Computed values

Formula  Space group  Case  Theory  Remark  Surface energy per unit area [J m-2]  lab value
MgHf2N3I  P4/mmm  (110) surface, 9.0 Å film  MACE-MPA-0 (machine-learned potential)  -  0.56  -
cubic TiH$_2$ (111) surface  -  7.7 Å film  GGA-PBE  -  1.28  -
Hg$_2$SeTe (11$\bar{2}$0) surface  P3m1  9.1 Å film  revPBE  doubtful: it includes the strain energy of another functional's geometry  0.00  -
Cu$_4$Al$_3$ (11$\bar{2}$0) surface  R$\bar{3}$m  4.0 Å film  EAM (force field)  -  1.45  -
ZrSiC$_2$ (11$\bar{2}$0) surface  R3m  4.9 Å film  r²SCAN  -  1.70  -
CoNiGeSi (110) surface  Pmm2  6.7 Å film  PET-OMat-S (machine-learned potential)  doubtful  0.94  -
HgIn$_2$ (100) surface  I4/mmm  8.6 Å film  GGA-PBE  doubtful: it includes the strain energy of another functional's geometry  0.48  -
chalcopyrite ZnSnP2  I-42d  (110) surface, 7.9 Å film  PBE+D3(BJ)  doubtful: it includes the strain energy of another functional's geometry  0.96  -
PtPdMg2  C2/m  (010) surface, 6.0 Å film  GGA-PBE  -  1.03  -
NiIn$_2$ (101) surface  I4/mcm  10.5 Å film  GGA-PBEsol  doubtful: it includes the strain energy of another functional's geometry  0.99  -
AgAl (11$\bar{2}$0) surface  R$\bar{3}$m  13.3 Å film  r2SCAN+SOC  doubtful: it includes the strain energy of another functional's geometry  0.95  -
rutile GeO$_2$ (001) surface  -  8.7 Å film  GGA-PBE  -  1.85  -
Ga$_4$P$_2$AsSb (11$\bar{2}$0) surface  R3m  6.1 Å film  MACE-MPA-0 (machine-learned potential)  -  0.53  -
rutile-type IrO$_2$ (100) surface  -  9.1 Å film  GGA-PBE  -  1.91  -
LiGaS$_2$ (100) surface  Pmn2$_1$  13.3 Å film  MACE-MPA-0+D3(BJ) (machine-learned potential)  -  0.54  -
bcc Au (110) surface  -  4.6 Å film  MACE-MPA-0 (machine-learned potential)  -  0.76  Au (Fm-3m): mean surface energy = 1.39 J/m² (at melting point)
AlBP2  Cm  (010) surface, 8.3 Å film  PET-OMat-S (machine-learned potential)  -  0.64  -
Ag$_3$AuS$_2$ (0001) surface  R32  5.5 Å film  DFT-LDA  -  0.93  -
alpha-CuInSe$_2$ (110) surface  -  6.1 Å film  SevenNet-0 (machine-learned potential)  -  0.28  -
perovskite MgGeO3  Pnma  (100) surface, 7.7 Å film  PBEsol+D3(BJ)  doubtful: it includes the strain energy of another functional's geometry  2.03  -
rhombohedral Bi  R-3m  (11-20) surface, 4.6 Å film  PBEsol+D3(BJ)  doubtful: it includes the strain energy of another functional's geometry  0.56  Bi (phase not stated): mean surface energy = 0.55 J/m² (523 K, approximate value)
Ti$_2$N$_2$O (010) surface  Cmc2$_1$  9.1 Å film  GGA-PBE  -  1.31  -
Na$_4$PdPtAs$_4$ (100) surface  C2/m  20.4 Å film  PW91  doubtful: it includes the strain energy of another functional's geometry  0.28  -
TiTaRu$_2$ (110) surface  P4/mmm  6.5 Å film  GGA-PBE  doubtful: it includes the strain energy of another functional's geometry  2.29  -
EuCd2As2  P-3m1  (0001) surface, 7.1 Å film  r²SCAN  doubtful: it includes the strain energy of another functional's geometry  0.52  -
GaAlP$_2$ (100) surface  P$\bar{4}$m2  13.6 Å film  GGA-PBEsol  doubtful: it includes the strain energy of another functional's geometry  0.98  -
PtCuAl$_4$ (100) surface  I422  9.2 Å film  PET-OMat-S (machine-learned potential)  -  1.23  -
orthorhombic PtSi (010) surface  -  5.5 Å film  AM05  doubtful: it includes the strain energy of another functional's geometry  1.59  -
SnSiO$_4$ (100) surface  Pmn2$_1$  4.4 Å film  GGA-PBE  doubtful: it includes the strain energy of another functional's geometry  1.40  -
GaAl4Sb5  Imm2  (100) surface, 6.5 Å film  PET-OMat-S (machine-learned potential)  -  0.54  -
CuZnO2  P3m1  (11-20) surface, 8.0 Å film  GGA-PBEsol  -  0.90  -
Ge2SiN4  P21/m  (010) surface, 7.6 Å film  GGA-PBEsol  -  2.36  -